Simulation summary

Q: What does LAK give for a sheet of AgInI2 (-0.8% uniaxial strain along a shortest lattice vector) (remark: doubtful: the k-points may have missed a band edge, or a crossing of bands)?
A: The electron effective mass m* is 0.56 m_e.

Q: What does GLLB-SC give for ordered W0.5Mo0.5Se0.75Te1.25 [P3m1, no. 156] (remark: doubtful: the gap is so narrow that the bands may be inverted)?
A: The electron effective mass m* is 0.64 m_e.

Q: What does rev-vdW-DF2 give for SnHfS4 [P-3m1, no. 164]?
A: The electron effective mass m* is 0.45 m_e.

Q: What does DFT-LDA give for SiGe2N4 [P21/m]?
A: The electron effective mass m* is 0.38 m_e.

Task: estimate the r2SCAN+rVV10 result for Ga2InBN4 [P3m1, no. 156].
Answer: electron effective mass m* 0.19 m_e

Q: What does r2SCAN meta-GGA give for LaScBr4Cl2 [Pm]?
A: The electron effective mass m* is 1.99 m_e.

Task: estimate the DFT (PBE) result for spinel cadmium indium oxide [Fd-3m, no. 227] (+2.4% biaxial strain in the (001) plane).
Answer: electron effective mass m* 0.14 m_e

Task: estimate the WC result for zuktamrurite (iron diphosphide).
Answer: electron effective mass m* 1.18 m_e